First-principles data

With TASK, we obtain for a neutral F vacancy (2-fold site) in VInSbF6 (P3) (27-atom cell) a net μ_spin per cell of 8 μ_B and a maximum local spin moment of 2.733 μ_B.

With r2SCAN+SOC, we obtain for the Zn₄Pd₅Sc (101) surface (P4/mmm, no. 123) (9.3 Å film) (remark: doubtful) a mean density of states in a window of roughly ±0.2 eV centred on E_F of 0.349 states/eV per atom.

Calculations on the (100) surface of Rb2AgPS4 (P-1) (11.5 Å film) with DFT (r2SCAN) yield an ionisation energy of 4.30 eV.

With DFT (r2SCAN), we obtain for a slab model of the (112̄0) surface of GaPt₂Mg₄Ge (about 11 Å thick (on the ordered crystal's own axes), with Ag for the outermost Mg) a workfunction of 4.65 eV.

Calculations on Al₆CoRh₂Ru₃ (Immm, no. 71) with HISS yield a mean density of states in a window of roughly ±0.4 eV centred on E_F of 0.206 states/eV per atom.

With MACE-MPA-0 (machine-learned potential), we obtain for Ni₄MnCr (Amm2, no. 38) an atomic volume of 11.2 Å³/atom.

With DFT (r2SCAN), we obtain for Si substituting for C (next to 3 Nb and 3 V) in VNb₄TaC₃ (P3m1, no. 156) (1 in 12) a substitution energy E_sub of 2.85 eV.

With DFT-PBEsol, we obtain for CoZr₂Si (Pmc2₁, no. 26) a B_0 of 151 GPa.

Calculations on MAX-phase AlTi₂N with PBEsol+DMFT yield a long-time d-shell moment in the paramagnet (maximum over sites) of 0.084 μ_B and a largest instantaneous d-electron local moment of 1.553 μ_B.

With hybrid DFT (HSE06), we obtain for a neutral Mo-on-Ga antisite defect in GaCoMo (I4mm, no. 107) (27-atom cell, from the pure elements) (remark: doubtful: it includes the strain energy of another functional's geometry) a formation enthalpy of 0.67 eV.

Calculations on W substituting for Pb in rocksalt PbTe (Fm3̄m, no. 225) (1 in 16) with DFT-PBEsol (remark: doubtful: the moment doesn't fit the electron count, so bands are partly filled on this k-mesh) yield a net μ_spin per cell of 3.007 μ_B and a maximum local spin moment of 2.014 μ_B.

With r2SCAN+D3(BJ)+SOC, we obtain for the (100) surface of Mg2Y2Cu (Ibam) (12.7 Å film) a workfunction of 2.85 eV.

With r2SCAN+rVV10, we obtain for the CuAgBa₂ (010) surface (P2₁/m, no. 11) (4.6 Å film) a surface energy per unit area of 0.55 J/m2.

With DFT-PBEsol, we obtain for In₄MnMgSe₃S₅ (Cm, no. 8) a mean density of states in a window of roughly ±0.4 eV centred on E_F of 0.118 states/eV per atom, a spin polarisation in the vicinity of the Fermi level of 70.26 %, a maximum local spin moment of 4.109 μ_B and an energy of mixing ΔE_mix (reference states: MgMnIn₄S₈ and MgMnIn₄Se₈, both in space group R3m) of 11.99 meV/atom.

Calculations on Rh substituting for Nb in cubic Laves phase Co₂Nb (1 in 8) with HSE12s (remark: doubtful: the cells may be in different spin or electronic states, so their differences needn't come from the stated change) yield a mean density of states in a window of roughly ±0.4 eV centred on E_F of 0.405 states/eV per atom and a net μ_spin per cell of 38.02 μ_B.

Calculations on F substituting for O (site 3 of 5) in ZnMoO4 (C2/m) (1 in 16) with DFT-PBEsol yield a net μ_spin per cell of 0.997 μ_B and a maximum local spin moment of 0.297 μ_B.

Calculations on the RuWTi₂ (110) surface (P4/mmm, no. 123) (6.5 Å film) with MACE-MPA-0 (machine-learned potential) yield a surface energy per unit area of 2.46 J/m2.

Calculations on Ni₈Ru (I4/mmm, no. 139) with PET-OMat-S (machine-learned potential) yield an E_form of 0.05 eV per atom.

With BLYP, we obtain for Ca substituting for Hf in HfCo₂Si₂ (I4/mmm, no. 139) (1 in 5) a mean density of states in a window of roughly ±0.4 eV centred on E_F of 0.557 states/eV per atom.

With MACE-MPA-0 (machine-learned potential), we obtain for a neutral W-site vacancy (site 1 of 2) in ordered W₀.₇₅Mo₀.₂₅Si₂ (P4/mmm, no. 123) (48-atom cell, from the pure elements) a formation enthalpy of 3.03 eV.

With r2SCAN+SOC, we obtain for a neutral Sc-on-Ag antisite defect in AgScLa₂ (P4mm, no. 99) (32-atom cell, from the pure elements) (remark: doubtful: it includes the strain energy of another functional's geometry) a formation enthalpy of 0.96 eV.

Calculations on O substituting for F (site 4 of 6) in Ta2AgF12 (P-1) (1 in 24) with r2SCAN+D3(BJ) yield a mean density of states in a window of roughly ±0.4 eV centred on E_F of 0.118 states/eV per atom.

Calculations on Ag₃La₅ (P4/mmm, no. 123) with DFT (r2SCAN) yield a theoretical energy band gap of 0.00 eV.

Calculations on Cr substituting for Mo in ZrWMo2S8 (P-6m2) (1 in 6) with OFR2 yield a mean density of states in a window of roughly ±0.4 eV centred on E_F of 0.151 states/eV per atom.

With HISS, we obtain for the ZrScTe (101) surface (P4/nmm, no. 129) (10.9 Å film) a mean density of states in a window of roughly ±0.2 eV centred on E_F of 0.702 states/eV per atom.

Calculations on Sb substituting for Mg in MgCa₂S₃ (P3̄m1, no. 164) (1 in 4) with N12 (remark: doubtful: the moment doesn't fit the electron count, so bands are partly filled on this k-mesh) yield a theoretical widest DOS gap near the Fermi level E_F of 1.948 eV and a theoretical energy gap between occupied and unoccupied states of 0.000 eV.

With HISS, we obtain for the VW₂Ta₂C₅ (110) surface (I4/mmm, no. 139) (8.7 Å film) a mean density of states in a window of roughly ±0.2 eV centred on E_F of 0.335 states/eV per atom.

Calculations on TaZr₃C₂ (P3̄m1, no. 164) with r2SCAN+SOC yield a mean density of states in a window of roughly ±0.4 eV centred on E_F of 0.691 states/eV per atom and an energy of mixing ΔE_mix (reference states: Ta₂C and Zr₂C, both in space group P3̄m1) of 38.41 meV/atom.

With hybrid DFT (HSE06), we obtain for a slab model of the (112̄0) surface of SnTi₂N (about 8 Å thick (on the ordered crystal's own axes), with Si for the outermost Sn) (remark: doubtful) a workfunction of 3.54 eV.

Calculations on Ru₅CuNi₄Co₄ (Pm, no. 6) with DFT-PBEsol yield a net magnetization of 0.32 Bohr magnetons per atom.

Calculations on Bi substituting for Ta in MAX-phase GaTa₂C (1 in 16) with DFT-PBEsol yield a substitution energy E_sub of 5.28 eV.

Calculations on a neutral Ni-site vacancy (site 3 of 3) in Ni₆Pt₂FeMn₃ (Pmm2, no. 25) (24-atom cell, from the pure elements) with DFT (r2SCAN) yield a formation enthalpy of 1.75 eV.